{"compound": "baddeleyite-type hafnia", "system": "Mg_Hf–Ta_Hf, charge -1, atom: Ta with 7 O at 1.90 to 2.24 Å, part of the defect", "method": "r²SCAN ΔSCF", "remark": "such values missed their lab check, which had only other elements; the frozen core may make Ta's shifts 10 to 20% too large", "core-level Ta 4f binding-energy shift (relative to Ta on Hf's site at charge +1) [eV]": -0.58, "initial-state part of the Ta 4f shift (relative to Ta on Hf's site at charge +1) [eV]": -0.61, "final-state (screening) part of the Ta 4f shift (relative to Ta on Hf's site at charge +1) [eV]": 0.03}
{"compound": "monoclinic zirconium dioxide", "system": "Cl_O–Ta_Zr, charge -2, on the O site with 3 Zr at 2.05 to 2.16 Å, atom: Ta with 5 O at 2.02 to 2.22 Å, 1 Cl at 2.46 Å and 1 Zr at 2.71 Å, part of the defect", "method": "HSE06 ΔSCF on r²SCAN geometries", "remark": "such values missed their lab check, which had only other elements; the frozen core may make Ta's shifts 10 to 20% too large", "core-level Ta 4f binding-energy shift (relative to Ta on Zr's site at charge +1) [eV]": -4.96}